{"formula": "Al₄P₃As", "sg": "R3m", "case": "under +3% shear between [0001] and [11-20]", "xc": "DFT-PBE", "direction-averaged hole mass m_h (harmonic mean) [m_0]": 0.338, "strain energy [meV/atom]": 2.407, "σ_shear [GPa]": 1.197}
{"formula": "TlBi", "sg": "R-3m", "xc": "PBEsol+D3", "remark": "doubtful: it includes the strain energy of another functional's geometry", "formation energy per atom [eV atom⁻¹]": 0.01}
{"formula": "KCoF3", "sg": "P4/mmm", "xc": "DFT-PBEsol", "remark": "doubtful", "near-Fermi-level density of states (DOS, window half-width ≈ 0.4 eV) [states/eV per atom]": 0.656}
{"formula": "GeSn2N4", "sg": "P21/m", "xc": "DFT-r2SCAN", "shortest center-to-vertex distance in the N coordination polyhedron [angstrom]": 1.830, "longest N bond length in the first coordination shell [angstrom]": 2.058}